Crystal	System	Functional	Remark	Result
cation–anion codoped Pca2₁ Hf₀.₅Zr₀.₅O₂ (Gd on 3.12% of cation sites, F on 1.56% of anion sites)	unstressed, disorder represented by a single Zr₁₆Hf₁₅GdO₆₃F quasirandom cell	r2SCAN meta-GGA	-	mean static dielectric constant at fixed strain 23.7; static dielectric tensor component ε11 at fixed strain, with 1 along the long axis a 20.4; static dielectric tensor component ε22 at constant strain 25.6; static dielectric tensor component ε33 at fixed strain, with 3 along the polar axis c 24.9
α-In₂Se₃-type Ga₂Se₃ bilayer with AcBbA BcCaB stacking and the fourfold-coordinated cations of both layers next to the interface	anion positions in capital letters, lowest atomic plane first	rev-vdW-DF2 with spin-orbit coupling	not checked against measurements	top of the valence band at 0.29 of the distance from Γ to M referred to the vacuum level above -6.160 eV; share of the VBM partial charge density in layer 1 from the bottom 2 %; share of the VBM partial charge density in layer 2 from the bottom 98 %; CBM energy at the Γ point referenced to the top-surface vacuum level -5.479 eV; fraction of the CBM probability density in layer 1 from the bottom 50 %; fraction of the CBM probability density in layer 2 from the bottom 50 %
β-silicon nitride	H at an interstitial site complexed with O at an interstitial site (Hᵢ–Oᵢ), spin magnetic moments of 1 and 0 μB in charge states -2 and -3, respectively, metastable in charge state -3	HISS	one charge is never the lowest (negative U); the pair isn't bound at some charges; this method missed its lab check	(−3/−2) CTL above the VBM 6.37 eV; (−3/−2) CTL below the CBM 0.25 eV
bare TiN(100)	O atom (bonded to H and C, and to Ti of the surface; donating an H bond to N) of intact adsorbed iPrOH, coverage 0.86 per nm²	r²SCAN ΔSCF on r²SCAN+rVV10 geometries	not checked against measurements	initial-state part of the O 1s shift (relative to O bonded to H and C in gaseous iPrOH, after adding the adsorbate-free surface's work function) 1.13 eV